Simulation summary

At the DFT-r2SCAN level, a free-standing 1.35 nm thick (100) film of HfN (Fm-3m) (6 atomic layers, 300 K, current along [011], by projection on atomic spheres) shows a layer-resolved ballistic conductance fraction (layer 1 from the top, mixed Hf–N plane) of 14.7 %, a layer-resolved ballistic conductance fraction (layer 2 from the top, mixed Hf–N plane) of 20.0 % and a layer-resolved ballistic conductance fraction (layer 3 from the top, mixed Hf–N plane) of 15.3 %.

According to DFT-r2SCAN, an O atom (neighbours Zn at 1.94 Å (which has 4 O), Ga at 1.99 Å (4 O), Zn at 2.09 Å (4 O), In at 2.16 Å (5 O); 2.35 Å from the defect) at an O vacancy holding one H (charge +1; as H on metal; the missing O was bonded to 2 Ga and 2 Zn; nearest metals Ga at 1.8 Å, Ga at 1.9 Å, Zn at 2.5 Å, Zn at 2.7 Å and Zn at 3.3 Å) in amorphous 1:1:4 indium-gallium-zinc oxide (remark: such values missed their lab check; a learned potential made the glass; includes a lasting rearrangement of the glass) has a nuclear quadrupole coupling constant C_Q of ¹⁷O of 2.31 MHz and a quadrupole asymmetry parameter η of 0.72.

At the DD-r²SCAN level, interstitial H in cuprite (cuprous oxide) (net spin 1 μB at charge 0 and 0 μB at charge -1, in a metastable form at charge 0) (remark: one vibration describes it poorly; from an extrapolated curve; such values missed their lab check) shows a Huang–Rhys factor in charge state 0, starting from the geometry of charge state -1 of 21.

At the r²SCAN with semicore states level, an In atom (bonded to 5 O at 2.08 to 2.32 Å) in amorphous In-Ga-Zn oxide (In:Ga:Zn = 1:2:1) (defect-free, quenched sample 5) (remark: such values missed their lab check, which had only other elements; a learned potential made the glass; the sign means little, as η is near 1) shows a ¹¹⁵In NQCC (C_Q) of -216 MHz.

At the DFT-HSE06 level, Al replacing Zr next to Ta replacing Zr in monoclinic zirconia (#14) (charge +1, spin 1/2, about C1 symmetry, nucleus: O with 3 Zr at 2.04 to 2.18 Å, 2.98 Å from the atom with the most spin) (remark: a lower, rearranged state exists) shows an a_iso(¹⁷O) of -2.97 MHz, a ¹⁷O anisotropic hfi parameter (A∥ − a)/2 of -3.37 MHz, a ¹⁷O C_Q of -0.91 MHz, a η of 0.53, a ∫(ρ↑ − ρ↓) dV over the atom's Voronoi cell of 0.018 electrons and a site-projected net spin of s character (PAW sphere) of 0.001 electrons.

At the r²SCAN molecular dynamics level, the recoil ejection of AlCl from the surface of OH-terminated a-Al2O3, reconstructed, with 5.4 Cl/nm² substituted for OH (kick along the outward normal to the group fragment of 1 Al and 1 Cl as a whole with ligands that it shared with its neighbours, which has 3 Al-O and 1 Cl-Al bonds to the surface and whose Al lies 3.80 Å below the highest atom, 1.11 nm² cell at 0 K, one trajectory after a recoil of 28.84 eV) (remark: a learned potential made the glass) shows a rise of the fragment of 1 Al and 1 Cl (at 5.74 fs) of 0.54 Å, a rise of the fragment of 1 Al and 1 Cl (at 11.6 fs) of 1.06 Å, a rise of the fragment of 1 Al and 1 Cl (at 17.66 fs) of 1.55 Å, a rise of the fragment of 1 Al and 1 Cl (at 24 fs) of 2.03 Å, a rise of the fragment of 1 Al and 1 Cl (at 30.71 fs) of 2.50 Å and a rise of the fragment of 1 Al and 1 Cl (at 39.05 fs) of 3.03 Å.

At the PBE0-D3(BJ) on r²SCAN+rVV10 geometries level, the reaction Ta-O + HBr → Ta-Br + H-O of one molecule with one Ta-O bond in Ta2O5 with an amorphous structure (at one 1.9 Å bond picked for a low transition state and for a low product, with the attacked Ta bonded to 5 O, and the leaving O to 2 Ta at an angle of 147° to the bond) (remark: the same calculation in r2SCAN+rVV10 missed its lab check on reaction energies; a learned potential made the glass; other bonds change too; the search is unsure in glasses with a metal; the attacked bond doesn't fully break) shows a ΔE_rxn (vs. free molecule + empty glass, negative = favourable) of -0.47 eV.

At the transition-state theory on PBEsol with r²SCAN+rVV10's prefactor level, a single Rh adatom at a close-packed step of Au(100) (remark: the same calculation in r2SCAN+rVV10 missed its lab check on barriers; a lower route may have been missed; the adatom is metastable, as it's lower once it enters or rearranges the surface; functionals disagree on its spin) shows a terrace diffusion hop rate per path at 25 °C of 3.2e-10 s⁻¹, a terrace diffusion hop rate per path at 100 °C of 8.8e-06 s⁻¹, a terrace diffusion hop rate per path at 250 °C of 1.0 s⁻¹ and a terrace diffusion hop rate per path at 400 °C of 650 s⁻¹.

According to HSE06 on r²SCAN geometries, an H atom (neighbours In at 1.80 Å (which has 4 O); nearest O at 2.71 and 2.73 Å) at an O vacancy holding two H (charge 0; as two H on metals; the missing O was bonded to 1 In and 3 Zn; nearest metals Zn at 1.9 Å, Zn at 2.0 Å, In at 2.1 Å, Zn at 2.7 Å and Zn at 2.9 Å) in amorphous In-Zn oxide (In:Zn = 1:2) (remark: such values missed their lab check, which had only other elements; a learned potential made the glass) has a quadrupolar coupling C_Q(²H) of 0.052 MHz and a quadrupole asymmetry parameter η of 0.04.

According to optB88-vdW//rev-vdW-DF2, the reaction CH3CH(CH3)OH* → CH3CH(CH3)O* + H* on Ru(0001) precovered with 2.9 CH2CHCH2 per nm² (1.02 nm² cell) (remark: the same calculation in rev-vdW-DF2 missed its lab check on clean surfaces' barriers; any barrier to entering the layer is left out) has an E_TS relative to the gas-phase reactant of -0.28 eV.

According to DFT-HSE06, Fe replacing Hf in hafnium silicate (#141) (charge -1, spin 5/2, about D2d symmetry, nucleus: Si with 4 O at 1.62 to 1.63 Å, 3.56 Å from the atom with the most spin, mean of 4 alike) (remark: the isotropic part lacks core polarization) has a ²⁹Si principal hyperfine coupling constant (smallest in magnitude) of -1.67 MHz, a ²⁹Si principal hyperfine coupling constant (intermediate in magnitude) of -1.72 MHz and a largest-magnitude principal component of A(²⁹Si) of -3.36 MHz.

At the DFT-r2SCAN level, zirconium interstitial in amorphous W64B20N16 (relaxed from the largest voids, mean over sites) (remark: a learned potential made the glass) shows a net Bader charge on Zr in the relaxed resting position of 1.72 e, a Bader volume of Zr at rest of 11.7 Å^3, an atomic magnetic moment of Zr at a local energy minimum of 0 μ_B and a nearest-neighbor distance of Zr in the relaxed structure of 2.14 Å.

At the r²SCAN ΔSCF on r²SCAN+rVV10 geometries level, a Sn atom (in Cl2Sn; bonded to 2 Cl, and to 2 Si and 2 Ti of the surface) of reacted SnCl4 (split into Cl2Sn (on Si and Ti) and 2 × Cl (on Ti)) on clean C54-TiSi2(001) slab (coverage 0.64 per nm²) (remark: its lab check passed, but had no case like this; the thin slab distorts; the surface is metastable, as it has a lower form; its calibration, in a metal, may not carry over; other products may be lower) shows a Sn 3d5/2 core-level binding energy relative to E_F (calibrated against one experimental peak) of 485.30 eV.

According to a collision-limit estimate on ωB97M(2)//PBE0-D3(BJ), the gas-phase reaction RuH2(PF3)4 → RuH(PF3)4 + H (remark: not checked against measurements) has a log10 of the upper limit to the high-pressure-limit rate constant (s⁻¹) at 200 °C of -19.1, a log10 of the upper limit to the high-pressure-limit rate constant (s⁻¹) at 300 °C of -12.8 and a log10 of the upper limit to the high-pressure-limit rate constant (s⁻¹) at 400 °C of -8.3.

At the RPBE//rev-vdW-DF2 level, the reaction Rh(MeCp)(chd)* → Rh(chd)* + (MeCp)* on Rh(111) precovered with 10.2 H per nm² (1.57 nm² cell, chd: 1,3-cyclohexadiene) (remark: the path may rise further; only an estimate, as no saddle converged; the reactant is unbound in this method, so this means little) shows a barrier height from the adsorbed reactant to the transition state of 0.97 eV.

At the non-spin-polarized r²SCAN+rVV10//rev-vdW-DF2 in VASP level, the reaction N(CH3)2* → CH3NCH2* + H* on D023-ZrAl3(110) (remark: the same calculation in rev-vdW-DF2 missed its lab check; these minima needn't be the lowest) shows a forward energy barrier measured from the nearest reactant-side minimum along the reaction path of 1.676 eV and a reverse barrier from the local minimum just after the transition state of 0.032 eV.